First-principles data

compound  symmetry  case  functional  remark  result
acidic Si–N hydrolysis (cluster: SiF3-NHBH2, model for: SiBN, etchant: aq. H3O⁺)  -  associative pathway, 3 additional explicit waters, etchant concentration 1 mol/L  ωB97M-V/SMD//B3LYP-D4  this method missed its lab check; probably too high, as the hydronium must stay beside the bond  relative electronic energy of intermediate 3 (adduct, separated reactants as zero) -35.3 kJ/mol; electronic energy of the fourth transition state relative to the separated reactants (Si-N breaks and H transfer) 11.2 kJ/mol; Eel(product complex) − Eel(separated reactants) -55.8 kJ/mol
the aqueous equilibrium [Au(C3H3O4)(H2O)] ⇌ [Au(C3H3O4)(OH)]⁻ + H⁺  -  ligand, in any protonation state: malonate  ωB97M-V/SMD//B3LYP-D4 with no outer waters and a literature proton hydration energy  this method missed its lab check; the method's mean absolute error on like measurements is 4.1 log units  pK_a at 25 °C 3.8; standard reaction Gibbs energy at 25 °C 21.7 kJ/mol
4H-SiC  P63mc  B on C's site next to Mg on Si's site, 4H polytype, charge -2, spin 1/2, on the quasi-cubic site of C and the quasi-cubic site of Si, about C3v symmetry, nucleus: Si with 4 C at 1.89 to 1.91 Å, 2.89 Å from the atom with the most spin  DD-PBE0 on HSE06 geometries  -  spin-up minus spin-down electron count in the atom's Voronoi cell 0.006 electrons
BF3 adsorbed on bare rutile SnO2(110)  -  coverage 0.78 per nm², intact  HSE06-D3//r²SCAN+rVV10  not checked against measurements; depends on the slab's thickness; at best metastable, as a reacted form is lower in r2SCAN+rVV10  ΔE_ads (negative means binding) -0.85 eV
InAl3P4  P-43m  interstitial Cl, an ordered alloy  DD-RSH-CAM  -  minimum Cl–P interatomic distance in charge state +1 2.13 Å; minimum Cl–Al interatomic distance in charge state -1 2.35 Å
(0001) surface of β-Si3N4 with NH2 and NH coverages of 6.0 and 6.0 nm⁻²  -  O atom (in a molecule with no bond to the surface; bonded to H and C; accepting an H bond from N, donating an H bond to N) of intact adsorbed EtCOOH, 0.67 nm⁻² coverage  r²SCAN ΔSCF on r²SCAN+rVV10 geometries  its lab check passed, but had no case like this  O 1s binding energy (referenced to the vacuum level of the adsorbate-free surface, calibrated to one measured line) 536.69 eV
CH3CH2I* on CH2CHCHCH2-precovered Mo(110), 1.8 CH2CHCHCH2 nm⁻²  -  surface cell area 1.12 nm²  RPBE//rev-vdW-DF2  the same calculation in rev-vdW-DF2 missed its lab check on clean surfaces; the layer has a lower arrangement that the search missed  binding energy to the surface (negative if bound) -0.31 eV; weakening of adsorption relative to the clean surface (positive if weaker) 0.25 eV
rocksalt-structured AlN with 8.33% of its cation sites taken by B and 8.33% by Gd  -  cell and ions relaxed to zero stress, single Al40B4Gd4N48 SQS cell  HSE06 on r²SCAN+rVV10 geometries  not checked against measurements; 4f levels left out  ΔEv relative to wurtzite (anion alignment) 0.38 eV; conduction band edge position relative to the wurtzite conduction band edge, aligned at the anions -0.26 eV
Ti(CH3)2Cp2 adsorbed on Si/Ti-terminated Ti5Si3(0001)  -  -  r²SCAN+rVV10//rev-vdW-DF2  the same calculation in rev-vdW-DF2 missed its lab check on binding energies; run without spin, with rev-vdW-DF2's change with spin added; the program warned about an electronic state  adsorption Gibbs free energy ΔG_ads(T, p) at T = 200 °C and p = 10 Pa, harmonic approximation -0.56 eV; adsorption Gibbs free energy ΔG_ads(T, p) at T = 300 °C and p = 10 Pa, harmonic approximation -0.28 eV; adsorption Gibbs free energy ΔG_ads(T, p) at T = 400 °C and p = 10 Pa, harmonic approximation 0.01 eV
exit-channel complex of the protolysis Rh(NH2)2F4(g) + NH3(g) → Rh(NH2)3F3(g) + HF(g)  -  quartet state  ωB97X-D3(BJ)  -  entropy minus the summed entropies of the isolated reactants, all at 1 bar and 298 K -125.3 J/(mol K); d(F–H) of the additional bond between the reactants 1.41 Å; Mayer bond order of the extra fluorine–hydrogen bond connecting the two reactant fragments 0.21; sum of Hirshfeld charges on the atoms of the first reactant -0.32 e; summed atomic spin populations Σρ_spin of the reactant 1 fragment 2.20
α-quartz O2Si  -  Ga at the Si position paired with S at the O position, energetically preferred configuration in each charge state  DFT-HSE06  not checked against measurements  lowest principal elastic dipole moment at charge -1 and EF = Ev (positive sign: defect expands the lattice) 1.9 eV; second-largest principal value of the elastic dipole tensor Pij at q = -1 with the Fermi level at the valence band edge (positive sign for expansion) 4.8 eV; largest elastic dipole eigenvalue at charge -1, Fermi energy at the valence-band maximum (positive if the lattice expands) 11.8 eV
hydroxyl-covered (0001) face of alpha-Al2O3 with 15.3 bridged OH groups/nm²  -  band of the symmetric Mo-F stretch of F bonded to Mo (one mode per cell) at the reacting site after the step O-H* + O-MoF5* → (O)2MoF4* + HF (earlier: MoF6 binds at O-H and loses F as HF), cell area 1.4 nm²  DFT-PBEsol  such values missed their lab check in r2SCAN+rVV10; the product may have lower forms; less sure, as it couples to atoms that were held  ω_harm 605 cm^-1